Calculated properties

Formula, Symmetry, System, Theory, Remark, Bulk modulus B [GPa], experiment
Sr2ReCdO6, Fm-3m, -, GGA-PBEsol, -, 139, -
MnFe3N4, P-43m, -, PET-OMat-S (machine-learned potential), -, 249, -
SrCaSiO4 (calcium strontium orthosilicate), Cmcm, -, rigid-ion Morse (force field), doubtful: it relaxed to a cell whose proportions differ from the given one's by over 8%, 148, -
FeNi3B4, Pmm2, -, MACE-MPA-0 (machine-learned potential), -, 237, -
ordered La2S0.5Se2.5, Immm, -, PET-OMAD-S (machine-learned potential), -, 43, -
TiPdNiGa, F-43m, -, PET-OMat-S (machine-learned potential), -, 156, -
SnSSe, P2, -, r2SCAN+D3(BJ), -, 24, -
Ru3Ag2Co7, P3m1, -, PET-OMat-S (machine-learned potential), -, 165, -
CO2 (carbon dioxide), Cmce, -, rVV10, -, 10, "CO2 (I, Pa-3): bulk modulus 6 GPa (high-pressure phase, zero-pressure value)"
ordered Mg0.5Hg0.5Te, Amm2, -, SevenNet-0 (machine-learned potential), -, 35, -
NiAg8In5, Amm2, -, MACE-MPA-0 (machine-learned potential), -, 72, -
Ga7As4Sb3, R3, -, GGA-PBEsol, -, 61, -
YIr2Zn3, P6/mmm, -, GGA-PBEsol, -, 152, -
Nb5CrC3N3, P3m1, -, PET-OMat-S (machine-learned potential), -, 293, -
SrMgAl4, P6/mmm, -, PET-OMat-S (machine-learned potential), -, 42, -
ScZr4TiPb4, P4/m, -, PET-OMat-S (machine-learned potential), -, 91, -
ordered AuAlSe0.5S1.5, C2, on the lattice of Ag2Al2SeS3, PET-MAD-S 1.6 (machine-learned potential), -, 33, -
Ba3GaAlSn2, Imm2, -, GGA-PBEsol, -, 34, -
EuCd2, Imma, -, GGA-PBEsol, -, 40, -
TiSnS2Se2, P-3m1, -, r2SCAN+rVV10, -, 36, -
AgCl (silver chloride), R3m, -, MACE-MPA-0 (machine-learned potential), -, 31, AgCl (Fm-3m): bulk modulus 44 GPa
Cs2LiCrH6, P-3m1, -, GGA-PBEsol, -, 17, -
BiCo2F9, P321, -, PET-OMat-S (machine-learned potential), -, 16, -
Cs3TlF4, R3m, -, SevenNet-l3i5 (machine-learned potential), -, 14, -